First-principles data

Crystal & Space group & Case & Method & Remark & Result \\
\hline
monoclinic MoTl2O4 & C2, #5 & vanadium-on-molybdenum substitution, 1-in-4 replacement & r2SCAN & - & calculated largest spacing between adjacent energy levels near the Fermi level 2.407 eV; calculated E_gap (HOMO-LUMO) 0.361 eV \\
Cu3NiAl4 & P4/mmm & - & optB88-vdW & - & density of states N(E) averaged over approximately E_F ± 0.4 eV 0.254 states/eV per atom \\
PbBPO5 & P3121 & neutral O vacancy (next to 1 P), 24-atom cell, from the pure elements & SevenNet-0 (machine-learned potential) & - & formation enthalpy 4.19 eV \\
rhombohedral SnIn2ZnO6 & R3, #146 & neutral native tin interstitial, 40-atom cell, chemical potentials of the pure elements & HSE06 & doubtful: it includes the strain energy of another functional's geometry & formation enthalpy 6.56 eV \\
HfTi3Mo4N4 & I4mm & - & HSE06 & - & ΔH_f -1.12 eV atom⁻¹ \\
tetragonal ZnAuPd6 & P4/mmm, #123 & neutral missing palladium atom (next to 2 Au, 8 Pd and 2 Zn), 32-atom host supercell & MS-PBEl & - & density of states N(E) averaged over approximately E_F ± 0.4 eV 0.911 states/eV per atom \\
orthorhombic Pd3Cu5Co & Imm2, #44 & - & MACE-MPA-0 (machine-learned potential) & - & aggregate shear-wave velocity V_S 2.256 km/s; Debye temperature from elastic constants 319.1 K \\
La3Y2Sn3 & P63/mcm & neutral La-on-Y antisite, 32-atom cell & r2SCAN & - & density of states N(E) averaged over approximately E_F ± 0.4 eV 0.859 states/eV per atom \\
tetragonal WTa8(100) surface & I4/mmm, #139 & 9.8-Å-thick slab & r2SCAN & - & surface energy 2.72 J m⁻² \\
theta-TaN & P-6m2, #187 & rhodium-on-tantalum substitution, 1-in-18 replacement & PBEsol & - & density of states N(E) averaged over approximately E_F ± 0.4 eV 0.114 states/eV per atom \\
tetragonal Au5MgAs & P4/mmm, #123 & nickel-on-gold substitution (10-fold site), 1-in-20 replacement & PBEsol & - & ΔE_sub 0.08 eV \\
monoclinic Cu4Ni3(100) surface & C2/m, #12 & 5.4-Å-thick slab & PBEsol & - & surface energy 2.37 J m⁻² \\
hexagonal CoWGe(10-10) surface & P-62m, #189 & 20.7-Å-thick slab & PBEsol & - & surface energy 2.69 J m⁻² \\
Nb3W4Mo & P4/mmm & neutral W-on-Nb antisite (site 1 of 2), 32-atom cell & HSE06 & - & density of states N(E) averaged over approximately E_F ± 0.4 eV 0.414 states/eV per atom \\
trigonal Al3Cu2 & P-3m1, #164 & vanadium-on-aluminum substitution (11-fold site), 1-in-18 replacement & r2SCAN & doubtful & ΔE_sub 0.54 eV \\
orthorhombic Al2Sr3Ge2 & Immm, #71 & - & r2SCAN & - & mean atomic volume 28.3 Å3/atom \\